DSH run on Bi2YS4Cl in C2/m, No. 12 finished: calculated band gap E_g = 2.62 eV
SevenNet-l3i5 (machine-learned potential) run on W5Ni in Cmmm finished: E_f = 0.07 eV/atom
PBEsol+DMFT run on ZrRuMnAl in F-43m, No. 216, under uniaxial strain of +0.8% in the [001] direction finished: largest persistent d-electron local moment in the paramagnet = 2.250 Bohr magnetons, max. instantaneous d moment = 2.747 Bohr magnetons
MACE-MPA-0 (machine-learned potential) run on La4Pt2Pd2As3P in C2, No. 5, (001) in-plane biaxial strain of +1% finished: volume per atom = 22.7 Å³/atom
LDA run on Mg2GeSiO6 in Cc, No. 9 finished: calculated direct gap E_g,dir = 3.526 eV
r²SCAN+rVV10 run on TiSn3SSe7 in Pm, No. 6, -2.4% biaxial strain in (001), no Poisson relaxation finished: calculated band gap E_g = 0.00 eV
LDA run on AlB3N4 in Cm, No. 8 (remark: doubtful) finished: directional harmonic mean hole mass ⟨1/m_h*⟩⁻¹ = 1.522 m_e
SevenNet-0 (machine-learned potential) run on Hf6RhGa2 in P-62m, No. 189 finished: E_f = -0.46 eV/atom
SevenNet-0 (machine-learned potential) run on ordered Sr2.5Ca0.5Cd2 in P4/mmm, No. 123, (001) in-plane biaxial strain of +1% finished: volume per atom = 37.2 Å³/atom
vdW-DF run on Ta3W3Mo2 in Immm, No. 71 finished: density of states within about 0.2 eV of the Fermi energy = 0.470 states/eV per atom
BLYP run on orthorhombic indium vanadate, at p = 15 GPa finished: calculated band gap E_g = 1.78 eV
PBEsol run on GeSi7C2 in Imm2, +0.75% shear strain between [010] and [001] finished: density of states within about 0.2 eV of the Fermi energy = 0.093 states/eV per atom, energy relative to the unstrained structure = 0.277 meV per atom, τ = 0.759 GPa